{"compound": "low quartz (silicon dioxide)", "system": "gold interstitial (Au_{i}), charge +2, spin 1/2, about C2 symmetry, nucleus: Si with 4 O at 1.57 to 1.70 Å, 2.88 Å from the atom with the most spin, mean of 2 alike", "method": "PBEsol on HSE06 geometries", "spin-up minus spin-down electron count in the atom's Voronoi cell [electrons]": -0.001}